We ran optB88-vdW//r2SCAN+rVV10 on the reaction O-H* + HfCp(NMe2)3 → O-Hf(C5H5)(NMe2)2* + HNMe2 (HfCp(NMe2)3 = (cyclopentadienyl)tris(dimethylamido)hafnium) on β-Si$_3$N$_4$(0001) with mixed OH/NH termination (6.0 and 6.0 groups per nm², respectively) (A = 1.50 nm² per cell) (remark: not checked against measurements; the slab has a lower form) and found that its ΔE$_r$ for non-interacting reactants going to non-interacting products is -1.63 eV. We ran r2SCAN ΔSCF on r2SCAN+rVV10 geometries on a Zn atom (bonded to 4 O) of gaseous bis(acetylacetonato)zinc (Zn(acac)2) (molecule in isolation) (remark: its lab check passed, but lacked some of these elements; its calibration, in a metal, may not carry over) and found that its Zn 2p3/2 core ionization energy (vacuum-level reference, calibrated using one measured peak) is 1027.03 eV. When the reaction PH3(g) → PH2* + H* (dissociative adsorption; PH2 goes to the Si atom and H to the Ge atom) at the two atoms of one dimer (bare Si and bare Ge) on clean Si0.75Ge0.25(001)-2×1, strained to the lattice of Si (−1.0%) (2.36 nm² cell) is calculated with HSE06-D3(BJ)//r2SCAN+rVV10 (remark: r2SCAN+rVV10 missed its lab check on barriers; one random arrangement of the alloy), the energy barrier measured from the adsorbed state is 1.00 eV, the E$_{TS}$ relative to separated reactants is -0.41 eV and the reverse reaction barrier is 1.53 eV. When CH$_3$CCH(ads) on Ru(10$\bar{1}$5) is calculated with optB88-vdW//rev-vdW-DF2 (remark: the same calculation in rev-vdW-DF2 missed its lab check), the adsorption energy E$_{ads}$ (negative = bound) is -3.03 eV and the formation energy ΔE$_f$ with respect to gaseous CH$_4$ and H$_2$ is 1.74 eV. We ran ωB97M-V//ωB97X-D3(BJ) on the gas-phase dissociation SiCpCl3⁻ → SiCl3⁻ + Cp (remark: not checked against measurements) and found that its energy change on dissociation at 0 K is 0.60 eV. We ran r2SCAN on an O atom (neighbours Ga at 1.89 Å (which has 4 O), Ga at 1.90 Å (4 O), Ga at 1.97 Å (4 O); 3.83 Å from the defect) at an O vacancy (charge +2; the missing O was bonded to 2 In and 1 Ga; nearest metals In at 2.5 Å, Ga at 3.0 Å, In at 3.0 Å, Zn at 3.1 Å and In at 3.3 Å) in amorphous InGaZnO4 of low density (5.53 g/cm³) (remark: such values missed their lab check; a learned potential made the glass) and found that its ¹⁷O quadrupole coupling constant (C_Q) is 5.87 MHz and its electric-field-gradient (EFG) asymmetry η is 0.09. We ran optB88-vdW//r2SCAN+rVV10 on the reaction Si(nPr)Cl3 → SiC3H7Cl* + Cl* + Cl* (in which further bonds part too; Si(nPr)Cl3 = trichloro(propyl)silane) on W(110) (clean surface) (A = 1.13 nm² per cell) (remark: not checked against measurements; other bonds change too) and found that its reaction energy before product desorption, relative to the separated reactants, with the surface annealed is -3.46 eV. When the reaction SiH2Cl2(g) → SiH2Cl* + Cl* (dissociative adsorption; SiH2Cl goes to the Ge atom and Cl to the Si atom) at two neighbouring rebonded atoms at a step's foot (bare Si and bare Ge) on Si(001)-(2×1) with SB steps having rebonded edges and H passivation away from the reaction site (A = 4.73 nm² per surface cell) is calculated with r2SCAN+rVV10 (remark: this method missed its lab check on barriers; a barrierless path may exist), the energy barrier measured from the adsorbed state is 0.07 eV, the E$_{TS}$ relative to separated reactants is -0.37 eV and the reverse reaction barrier is 1.97 eV. When Fe incorporated on the Ti sublattice in rutile TiO$_2$ (space group P4$_2$/mnm) (charge +2, spin 2, about Cs symmetry, nucleus: O with 1 Fe at 1.90 Å and 2 Ti at 2.21 to 2.23 Å, 1.9 Å from the atom with the most spin) is calculated with DD-PBE0 on HSE06 geometries, the ¹⁷O Fermi contact term is -11.2 MHz, the ¹⁷O anisotropic HFCC A$_{aniso}$ (A∥ = A$_{iso}$ + 2A_aniso) is -28.3 MHz, the nuclear quadrupole coupling constant of ¹⁷O is -9.57 MHz and the Voronoi spin population of the atom is 0.734 electrons. When an added O atom (bonded to 4 Ta at 2.02 to 2.05 Å; 3.3 Å into the electrode from the electrode's outer plane) at interstitial O (3.3 Å into the electrode from the electrode's outer plane) in a stack of amorphous Al2O3 between TaN(001) electrodes with 4.8 more O per nm² is calculated with r2SCAN ΔSCF (remark: atoms' shifts narrowly missed their lab check; one small model of the interface; the stack has a lower, rebuilt form; includes a wider rearrangement of the stack; the shift's zero is unsure by a few tenths of an eV; includes this model's interface dipole), the shift in the oxygen 1s core-electron binding energy from its mean between 3 and 5.5 Å from the metal in defect-free amorphous Al$_2$O$_3$ is -0.79 eV. We ran HSE06 on r2SCAN+rVV10 geometries on Hf$_{0.5}$Zr$_{0.5}$O$_2$ (Pca2₁) doped with Te at 3.12% of the cation sublattice (stress-free, single Zr$_{16}$Hf$_{15}$TeO$_{64}$ special quasirandom structure, lowest-barrier path found without constraints for polarization reversal in 32 formula units) (remark: not checked against measurements) and found that its switching barrier E$_b$ is 68.5 meV per formula unit. We ran rev-vdW-DF2 on Al(acac) adsorbed on Al/Ir-terminated IrAl(110) (acac: acetylacetonate) and found that its shortest Al-Ir distance (adsorbate Al, surface Ir) is 2.45 Å, its shortest bond from adsorbate Al to surface Al is 2.91 Å, its r$_{max}$(C–C), adsorbate-internal bonds is 1.49 Å, its r(Al–O) within the adsorbate is 1.83 Å and its r(C–O) within the adsorbate is 1.30 Å. We ran PBEsol + Boltzmann transport with a constant mean free path on CaPtIn (space group Pnma) (r2SCAN cell and atomic positions, with c > a > b) (remark: not checked against measurements) and found that its Δρ$_⊥$/ρ$_0$ (orbital, averaged over three axes, Bλ = 100 T·nm) is 3.0 %, its Δρ$_⊥$/ρ$_0$ (orbital, averaged over three axes, Bλ = 1000 T·nm) is 59 %, its three-axis-averaged longitudinal orbital magnetoresistance at Bλ = 100 T·nm is 1.5 % and its three-axis-averaged longitudinal orbital magnetoresistance at Bλ = 1000 T·nm is 24 %. We ran r2SCAN-D4/SMD//B3LYP-D4 on the aqueous oxidation of the Si-Si bond of SiH(OSiH3)(SiH3)-SiH3 (a cluster model of silicon's native oxide) by H2O2 (3 further explicit waters, etchant at 1 mol/L, multistep oxidation) (remark: this method missed its lab check; the change with temperature is unreliable) and found that its decadic logarithm of the Eyring–Polanyi rate per bond in s⁻¹ at 80 °C with etchant at 1 mol dm⁻³ is 2.2. When P in place of one Si atom in the top plane of the Si-terminated C49-TiSi2(021) surface (axes a < c < b) is calculated with rev-vdW-DF2 (remark: this method missed its lab check on pure metals; the real surface would probably be partly covered by its own adatoms), the substitution energy E$_{sub}$ with PH$_3$ gas minus 3/2 H$_2$ as the P reservoir and solid Si as the Si reservoir is -1.38 eV and the energy of segregation from the corresponding site 5.4 Å deep to this site (negative if favorable) is -0.75 eV. We ran CCSD(T)//ωB97X-D3(BJ) on the gas-phase bond fission of TeO$_2$Cl yielding TeO$_2$ + Cl (remark: not checked against measurements) and found that its BDE(0 K) is 0.95 eV. When the gas-phase dissociation 1-C4F8⁺ → CF3CFCFCF2 + F⁺ (parent molecule: octafluoro-1-butene) is calculated with ωB97M-V//ωB97X-D3(BJ) (remark: not checked against measurements), the energy change on dissociation at 0 K is 11.73 eV. We ran LAK + Boltzmann transport with a constant mean free path on CrB-type VB (space group Cmcm) (r2SCAN structure, axes c < a < b) (remark: not checked against measurements) and found that its Δρ$_⊥$/ρ$_0$ (orbital, averaged over three axes, Bλ = 100 T·nm) is 1.4 %, its Δρ$_⊥$/ρ$_0$ (orbital, averaged over three axes, Bλ = 1000 T·nm) is 48 %, its three-axis-averaged longitudinal orbital magnetoresistance at Bλ = 100 T·nm is 0.99 % and its three-axis-averaged longitudinal orbital magnetoresistance at Bλ = 1000 T·nm is 30 %. We ran r2SCAN + a Boltzmann size-effect model on CaAg$_2$Ge$_2$ (space group I4/mmm) ((111) single crystal, transport along [1$\bar{1}$0], fully diffuse surface scattering (p = 0)) (remark: not checked against measurements; its bulk resistivity comes from a calculation that missed its lab check) and found that its film resistivity ρ at t = 5 nm, T = 295 K is 33.3 uOhm cm, its film resistivity ρ at t = 10 nm, T = 295 K is 23.6 uOhm cm and its film resistivity ρ at t = 20 nm, T = 295 K is 18.5 uOhm cm. When substitutional Mg in Si (lowest-energy structure taken separately for each charge) is calculated with DD-r2SCAN, the lowest principal elastic dipole moment at charge 0 (positive sign: defect expands the lattice) is 4.7 eV, the intermediate eigenvalue of the elastic dipole tensor in charge state 0 (positive for lattice expansion) is 5.5 eV and the P$_1$ in the 0 charge state (elastic dipole principal values ordered P$_1$ ≥ P$_2$ ≥ P$_3$, positive for dilatation of the crystal) is 11.3 eV. We ran PBEsol on wurtzite-type Al$_{0.67}$Sc$_{0.33}$N substituted with calcium on 6.25% of the cation sites and compensating nitrogen vacancies on 2.08% of the nitrogen sites (zero external stress, single Al$_{29}$Sc$_{16}$Ca$_3$N$_{47}$ SQS cell, concerted ferroelectric switching via layered hexagonal geometry) (remark: not checked against measurements) and found that its switching barrier E$_b$ is 46.5 meV per formula unit, its ΔE(reversed − initial), same dopant site occupancy is 22.9 meV per formula unit and its P$_s$ along c (ΔP/2) is 91.0 μC cm⁻². We ran LDA on r2SCAN+rVV10 geometries on Y_Hf–V_O complex at the 180° (010) domain wall in orthorhombic Pca2_1 Hf$_{0.5}$Zr$_{0.5}$O$_2$ (sign change of the tetragonal order parameter at a locally Pbca wall, polar sheets in register, layer-by-layer cation order along c, charge +1 defect at (x, y, z) = (0, 0, 0) and (-0.25, -0.25, -0.25) of the nonpolar parent cell, 3-fold O site, one such defect every 53 Å² of wall, O crosses the metal plane during wall migration) (remark: not checked against measurements) and found that its energy barrier for moving the defect-free domain wall over the same wall area is 0.766 eV. When the band of the N-H stretch of weakly hydrogen-bonded NH bonded to three Al (2 modes per cell) at the reacting site before the step N-H* + HfCl4 → N-HfCl3* + HCl on AlN(10-10), with one NH2 on each top Al and one H on each top N (0.9 nm² cell) is calculated with rev-vdW-DF2, the intensity-weighted band centre (harmonic) is 3170 1/cm. We ran r2SCAN+rVV10 with HSE06 band edges on F in an interstitial position in α-GeTe (space group R3m) (dopant-favourable growth limit, μ_F − μ_F(elemental) = -3.31 eV) (remark: a lower state may be missing; not checked against measurements) and found that its E$_f$(q = +1, E$_F$ = E$_{VBM}$) is 1.43 eV, its E$_f$(q = -1, E$_F$ = E$_{VBM}$) is 1.50 eV and its ΔH$_f$ (E$_F$ = E$_{VBM}$ + E$_g$/2) is 1.14 eV. When Se_Pd in a penta-PdSe$_2$ single layer without substrate is calculated with HSE06 (remark: a hybrid suits the metal reservoir poorly; not checked against measurements), the formation energy when neutral (from solid Se and fcc Pd) is 1.88 eV, the ΔE$_f$, neutral charge state, Se-rich conditions is 0.57 eV and the ΔE$_f$, neutral charge state, Pd-rich conditions is 2.53 eV. When the removal of one surface atom as AlO(g) on initially clean Al(111) after adsorption of 21.8 O atoms per nm² (surface area of 0.83 nm² per cell) is calculated with r2SCAN+rVV10 (remark: not checked against measurements; a rebuilt layer, which a real surface needn't reach; an upper bound), the energy required for removal at the least strongly held site found, any ligands being taken from the surface is 8.75 eV. We ran LAK on full-Heusler ScNi$_2$In (r2SCAN-relaxed structure) and found that its areal ballistic conductance for transport normal to the (001) plane is 0.719 ×10¹⁵ S/m², its areal ballistic conductance for transport normal to the (110) plane is 0.814 ×10¹⁵ S/m² and its areal ballistic conductance for transport normal to the (111) plane is 0.877 ×10¹⁵ S/m². We ran ωB97M-V//PBE0-D3(BJ) on the gas-phase reaction CH3CH2C(O)CHCHCCH → CH2C(O)CHCHCCH + CH3 (remark: not checked against measurements) and found that its Δ$_r$H(298 K) is 352.5 kJ/mol. When the gas-phase electron-impact dissociative ionization CoI(CO)$_3$ + e⁻ → I⁺ + Co(CO)$_3$ + 2e⁻ is calculated with r2SCAN-D4//ωB97X-D3(BJ) (remark: not checked against measurements; includes a large, rough spin-orbit shift; a ground state's spin is unsure), the 0 K thermochemical threshold energy is 12.67 eV. When intact adsorbed HNEtMe on non-crystalline Al$_2$O$_3$ carrying 7.2 OH per nm² of surface (coverage = 0.90/nm2) is calculated with r2SCAN on r2SCAN+rVV10 geometries (remark: one small patch, and a learned potential made the glass; the surface is metastable, as it has a lower form), the vacuum level (VL) shift due to the adsorbate, referenced to the adsorbate-free surface is -0.60 eV. We ran B2GP-PLYP-D3(BJ)//ωB97X-D3(BJ) on the gas-phase dissociation HNEt2 → CH3CHNHCH2CH3 + H (parent molecule: diethylamine) (remark: not checked against measurements) and found that its BDE(0 K) is 3.78 eV. We ran PBEsol + Boltzmann transport with a constant mean free path on TaRuP (space group Pnma) (r2SCAN cell and atomic positions, with c > a > b) (remark: not checked against measurements) and found that its Δρ$_⊥$/ρ$_0$ (orbital, averaged over three axes, Bλ = 100 T·nm) is 1.7 %, its Δρ$_⊥$/ρ$_0$ (orbital, averaged over three axes, Bλ = 1000 T·nm) is 60 %, its three-axis-averaged longitudinal orbital magnetoresistance at Bλ = 100 T·nm is 0.60 % and its three-axis-averaged longitudinal orbital magnetoresistance at Bλ = 1000 T·nm is 10 %.